1. B11 AgTi: revPBE (remark: doubtful) mean Fermi velocity 2.719 10⁵ m/s
2. SrSn2Sb2 (P-3m1): PET-MAD-S 1.6 (machine-learned potential) volume 33.7 Å³ per atom
3. AgNCO (#160): PBEsol lowest optical phonon at the zone centre (negative if imaginary) 52.83 cm⁻¹
4. Ti2CN (R-3m): PBEsol calculated band gap 0.00 eV
5. germanium triphosphide (#166), lattice fixed to that of SnP$_3$: PBEsol calculated band gap 0.00 eV
6. chalcopyrite NaPN2 (I-42d), +4.5% biaxial strain in the (001) plane: HSE06@PBE calculated band gap 5.82 eV
7. InAl2P3 (I-4m2), on the lattice of InAl2As3: PBEsol calculated smallest direct gap 1.322 eV
8. ZnTeO$_4$ (#13): PBEsol formation energy -1.20 eV per atom
9. In$_2$NSb (#115): PBEsol volume 23.7 Å³ per atom
10. TiSe (P-6m2): PBE (remark: doubtful) density of states within about 0.2 eV of the Fermi level 0.236 states/eV per atom
11. hawleyite (cadmium(II) sulfide), biaxial ε$_∥$ = -2.25%, (111) plane: GW (G₀W₀@PBE) calculated smallest direct gap 1.902 eV; vs expt.: unstrained CdS (sphalerite, F-43m): band gap = 2.42 eV (298 K)
12. InGa2AlAs4 (I-42m): PET-OMAD-S (machine-learned potential) volume 24.1 Å³ per atom
13. cubic boron monoarsenide, at p = 5 GPa: PBE calculated band gap 1.17 eV; vs expt.: BAs (zincblende, F-43m) at ambient pressure: band gap = 1.82 eV
14. A15 IrV$_3$: PBEsol (remark: without LO-TO splitting) highest zone-center phonon 334 cm⁻¹
15. indium(III) phosphide, biaxial ε$_∥$ = +1.5%, (111) plane: GFN1-xTB (tight binding) energy relative to the unstrained cell 4.460 meV/atom, mean in-plane stress, positive in tension 1.770 GPa
16. monoclinic zirconium oxide, at p = 12 GPa: PET-OMAD-S (machine-learned potential) shear modulus (Hill average) 98.14 GPa, Young's modulus (Hill average) 249.2 GPa, Poisson's ratio (Hill average) 0.269, longitudinal speed of sound in a polycrystal 6.972 km/s, transverse speed of sound in a polycrystal 3.917 km/s, elastic Debye temperature 589.6 K; vs expt.: ZrO2 (monoclinic, P21/c) at ambient pressure: shear modulus = 97 GPa (polycrystal, extrapolated to zero porosity), Young's modulus = 250 GPa, Poisson's ratio = 0.3 (ceramic); ZrO2 (phase not stated) at ambient pressure: longitudinal speed of sound = 7020 m/s (ceramic, sample density 5.70 g/cm3), transverse speed of sound = 3660 m/s, or 3.66 km/s (ceramic, sample density 5.70 g/cm3)